germanium phosphide (GeP) in P-3m1, sheet, 3-layer stack by r2SCAN+D3(BJ) → E_vac − E_VBM 5.08 eV
Y8SnSb3Te4 in R-3m, V(Y)^× (next to 3 Sb and 3 Te), 32-atom supercell by mBEEF → electronic density of states near the Fermi level (within about 0.4 eV) 0.241 states/eV per atom